Calculated properties

## Cu$_8$Ga (I4/mmm)
r²SCAN results
interband ε2 (0.5 eV): 79
interband ε2 (0.75 eV): 26
interband ε2 (1 eV): 11
interband ε2 (1.25 eV): 6.4
interband ε2 (1.5 eV): 3.6
interband ε2 (2 eV): 4.4

## YCuGe (P63/mmc)
r²SCAN results
interband ε2 (0.5 eV): 7.1
interband ε2 (0.75 eV): 5.8
interband ε2 (1 eV): 43
interband ε2 (1.25 eV): 43
interband ε2 (1.5 eV): 23
interband ε2 (2 eV): 16

## Ca$_6$Ag$_5$Zn (Cmmm)
r²SCAN results
interband ε2 (0.5 eV): 19
interband ε2 (0.75 eV): 5.9
interband ε2 (1 eV): 3.5
interband ε2 (1.25 eV): 4.1
interband ε2 (1.5 eV): 4.6
interband ε2 (2 eV): 7.2

## GaHf$_4$Se$_8$ (R$\bar{3}$m)
r2SCAN+rVV10 results
interband ε2 (3 eV): 7.3
interband ε2 (5 eV): 6.5